Simulation summary

1. Cu4P3Sr (space group P4/mmm): r2SCAN elastic constant C11 191 GPa, elastic constant C12 52.1 GPa, elastic constant C13 71.6 GPa, elastic constant C33 168 GPa, elastic constant C44 62.0 GPa, elastic constant C66 40.0 GPa